| Crystal | Space group | Method | Result |
|---|---|---|---|
| GaO₅SbSr | C2/c, no. 15 | r2SCAN | mean onsite force constant of the strontium atoms 132 N/m; mean onsite force constant of the gallium atoms 360 N/m; mean onsite force constant of the antimony atoms 595 N/m; mean onsite force constant of the oxygen atoms 235 N/m |
| GaLaOSe₂ | Pca2₁, no. 29 | r2SCAN | mean onsite force constant of the lanthanum atoms 155 N/m; mean onsite force constant of the gallium atoms 161 N/m; mean onsite force constant of the oxygen atoms 118 N/m; mean onsite force constant of the selenium atoms 122 N/m |
| Cl₂Hg₂O₂Sr | P2₁/c, no. 14 | r2SCAN | mean onsite force constant of the strontium atoms 79 N/m; mean onsite force constant of the mercury atoms 191 N/m; mean onsite force constant of the oxygen atoms 168 N/m; mean onsite force constant of the chlorine atoms 45 N/m |
| Co₂O₃Te | C2/c, no. 15 | r²SCAN+U | mean onsite force constant of the cobalt atoms 173 N/m; mean onsite force constant of the tellurium atoms 199 N/m; mean onsite force constant of the oxygen atoms 183 N/m |
| As₂O₇Ti | C2/c, no. 15 | r2SCAN | mean onsite force constant of the titanium atoms 340 N/m; mean onsite force constant of the arsenic atoms 757 N/m; mean onsite force constant of the oxygen atoms 283 N/m |
| ClInO₃Te | P2₁/c, no. 14 | r²SCAN+rVV10 | mean onsite force constant of the indium atoms 228 N/m; mean onsite force constant of the tellurium atoms 434 N/m; mean onsite force constant of the chlorine atoms 71 N/m; mean onsite force constant of the oxygen atoms 213 N/m |
| BaO₅Se₂ | P2₁/c, no. 14 | r2SCAN | mean onsite force constant of the barium atoms 78 N/m; mean onsite force constant of the selenium atoms 534 N/m; mean onsite force constant of the oxygen atoms 215 N/m |
| CoIrO₆Pt | P3̄1c, no. 163 | r²SCAN+U | mean onsite force constant of the cobalt atoms 118 N/m; mean onsite force constant of the platinum atoms 651 N/m; mean onsite force constant of the iridium atoms 653 N/m; mean onsite force constant of the oxygen atoms 235 N/m |